r2SCAN meta-GGA run on LuNiB4 in Pbam finished: plasma frequency ωp = 3.35 eV, rms band velocity at the Fermi level = 3.75 ×10⁵ m/s, ρ0λ product = 17.7 ×10⁻¹⁶ Ω m², ωp,min = 2.26 eV, ħω_p (max) = 4.36 eV, resistivity scaling figure of merit ρλ for the best axis = 10.8 ×10⁻¹⁶ Ω m²
r²SCAN+rVV10 run on CsRbK2OI2 in I4mm finished: electron effective mass mn* (density of states) = 0.36 m0, Nc at 300 K = 5.5e+18 cm⁻³, energy separation between the two lowest conduction bands = 0.43 eV, hole mass = 2.6 m0, hole DOS effective mass = 7.1 m0, effective density of states at the valence band edge at 300 K = 4.8e+20 cm⁻³
r²SCAN+rVV10 run on Ba2PbPaS6 in P2_1/c finished: Ba 5d projected DOS at the Fermi level (states/eV per Ba atom) = 0.066, Pb 6s projected DOS at the Fermi level (states/eV per Pb atom) = 0.79, Pb 6p projected DOS at the Fermi level (states/eV per Pb atom) = 0.013, Pa 6d projected DOS at the Fermi level (states/eV per Pa atom) = 0.14, Pa 5f projected DOS at the Fermi level (states/eV per Pa atom) = 0.68, S 3p projected DOS at the Fermi level (states/eV per S atom) = 0.37
r2SCAN meta-GGA run on ScCuAs2 in I4/mmm finished: Re εr at 633 nm wavelength = 3.9, imaginary part of the dielectric function at 633 nm = 21
r²SCAN+U run on Be3Mn4Si3O12S in P-43n finished: largest sphere-integrated spin magnetisation = 4.11 μ_B, mean spin splitting ⟨ΔEs⟩ of the filled bands (topmost 1 eV) = 0.030 eV, mean spin splitting ⟨ΔEs⟩ of the empty bands (lowest 1 eV) = 0.040 eV, energy of the lowest competing magnetic order relative to the lowest altermagnetic order = 0.0 meV per magnetic atom
HSE06 hybrid DFT run on CaSn2S5 in P-1 finished: calculated band-gap energy = 1.7 eV
r2SCAN meta-GGA run on ScMgRh4Al2 in P4/mmm finished: 400–700 nm absorption cross section per volume of a sphere in water in the small-particle limit = 18 μm²/μm³, 700–1350 nm absorption cross section per volume of a sphere in water in the small-particle limit = 5.7 μm²/μm³
r2SCAN meta-GGA run on C15 TiCo2 finished: ħω_p (intraband, unscreened) = 3.36 eV, lowest volume plasmon energy Ep = 9.81 eV, localized surface plasmon resonance quality factor −ε1/ε2 at 633 nm = 0.30, opaque-surface solar absorptance α_sol = 36 %, visible transmittance T_vis at a film thickness of 10 nm = 20 %, avg. Im ε_inter for λ from 800 to 2500 nm = 60
r2SCAN meta-GGA run on EuPd2Si2 in I4/mmm finished: elastic constant C11 = 175 GPa, elastic constant C12 = 69.1 GPa, elastic constant C13 = 92.8 GPa, elastic constant C33 = 185 GPa, elastic constant C44 = 65.7 GPa, elastic constant C66 = 36.4 GPa
r2SCAN meta-GGA run on PtGeSi in P21/c finished: Pt–Si nearest-neighbor distance = 2.38 Å, Ge–Si nearest-neighbor distance = 2.45 Å
r2SCAN meta-GGA run on LiAc2RhO6 in C2/m finished: magnitude of the Rh spin magnetic moment with spin-orbit coupling = 0.89 μ_B, net spin moment with SOC = 1.98 μB per formula unit
r2SCAN meta-GGA run on Zr4In2CO in P-3m1 finished: bulk modulus B = 131 GPa
r²SCAN+rVV10 run on C16H17BrClNO2 in P-1 finished: n(C 2p) per atom summed over filled states = 2.8, C 2p-band center vs. VBM (occupied states) = -4.58 eV, n(H 1s) per atom summed over filled states = 0.7, H 1s-band center vs. VBM (occupied states) = -5.14 eV, n(O 2p) per atom summed over filled states = 4.7, O 2p-band center vs. VBM (occupied states) = -3.17 eV
r²SCAN+rVV10 run on BiClF8 in P-1 finished: mean net atomic charge of Bi from Bader analysis = 3.01 e, mean net atomic charge of Cl from Bader analysis = 1.48 e, mean net atomic charge of F from Bader analysis = -0.56 e
r²SCAN shifted to the HSE06 gap run on Na2MnNpS4 in P2/m finished: calculated E_onset − Eg = 0.18 eV, direct-transition absorption onset at α = 10 × 10⁴ cm⁻¹ = 3.46 eV, direct-transition absorption coefficient α(589 nm) = 0.00 per μm, ideal solar cell efficiency η (thickness L = 0.5 μm, direct absorption) = 17.2 %
r2SCAN meta-GGA run on Sc2MnSi in Amm2 finished: manganese electric field gradient (Vzz) = 4.24 ×10²¹ V/m², asymmetry parameter η of the Mn EFG tensor = 0.09, magnitude of the Mn quadrupole coupling constant = 33.8 MHz, highest Mn NQR frequency = 10.1 MHz, silicon electric field gradient (Vzz) = 3.77 ×10²¹ V/m², asymmetry parameter η of the Si EFG tensor = 0.32